Simulation summary

Calculations on Fe2Pd6Cu [Fmmm] with DFT (r2SCAN) yield a width of the hyperbolic range of photon energy of 0.00 eV, a chroma C* of 2, a lightness L* of 85, a redness a* of -1, a yellowness b* of 2 and a least plasma energy over polarisations of 5.52 eV.
With DFT (r2SCAN), we obtain for NaCl-type DySb a formation energy of -1.39 eV per atom.
With DFT (r2SCAN), we obtain for MoIr(10-10) surface [P-6m2] a surface energy of 2.87 J/m².
Calculations on BiTa3S6 [R-3c] (temperature: 300) with Boltzmann equation in r2SCAN yield a mean width of the phonons, as a share of their frequency, in r2SCAN at 300 K of 0.6 % and a share of the lattice thermal conductivity that is tunnelling between modes at 300 K by the Boltzmann equation in r2SCAN of 1.62 %.
Calculations on Cu3Ti2O6 [C2/m] with r2SCAN+U (remark: the magnetic order is undecided) yield a lead of parallel spins over the best other order of 0.0 meV per magnetic atom.
Calculations on TbPd2PtB [P4mm] with DFT (r2SCAN) (remark: 4f moments left out) yield a net magnetic moment of 0.00 μB per atom.
With DFT (r2SCAN), we obtain for AuGaTeS [Pna21] a volume of 25.8 Å³ per atom.
With DFT (r2SCAN), we obtain for CaHo2Mg2Al15 [R-3m] (remark: 4f moments left out) a net magnetic moment of 0.00 μB per atom.